DFT results

RPBE on rescaled rev-vdW-DF2 geometries predicts that outward O migration at the Ni-terminated (100) surface of Ni₂Si in its δ phase (b < a < c convention, O at 1.9 atoms/nm², hopping from its ground-state site 2.15 to 4.3 Å deep to that within 2.15 Å) (remark: not checked against measurements; a lower route may have been missed; not the effective barrier, as the route passes a lower minimum that would trap the atom) has a transition-state energy relative to the initial state, excluding zero-point energy of 1.03 eV. BEEF-vdW on rescaled rev-vdW-DF2 geometries gives inward diffusion of F at the Al-terminated γ-TiAl(110) surface (indices of the four-atom cell, the most weakly bound atom of an adsorbed layer of 4.4 F atoms/nm² (3 per cell), with the others left on the surface, from its most stable site up to 2.15 Å deep to that 2.15 to 5 Å deep) (remark: not checked against measurements; not the effective barrier, as the route passes a lower minimum that would trap the atom) a transition-state energy relative to the initial state, excluding zero-point energy of 0.55 eV. rev-vdW-DF2 predicts that oxygen diffusion from below toward the Ir(111) surface (1.7 O/nm², most stable site at 2.15–4.3 Å depth → most stable site at depth ≤ 2.15 Å) (remark: not checked against measurements; magnetic, but relaxed without spin; the saddle leads to a state with a displaced host atom; not the effective barrier, as the route passes a lower minimum that would trap the atom) has a transition-state energy relative to the initial state, excluding zero-point energy of 2.11 eV. BEEF-vdW on rescaled rev-vdW-DF2 geometries predicts that inward diffusion of O at the Pd(111) surface (the most weakly bound atom of an adsorbed layer of 15.1 O atoms/nm² (9 per cell), with the others left on the surface, from its most stable site on the surface to that up to 2.15 Å deep) (remark: not checked against measurements; metastable, as a structure with a displaced host atom lies over 1 eV lower; the highest saddle may be that of a move along the surface; the saddle leads to a state with a displaced host atom; not the effective barrier, as the route passes a lower minimum that would trap the atom) has a transition-state energy relative to the initial state, excluding zero-point energy of 0.53 eV.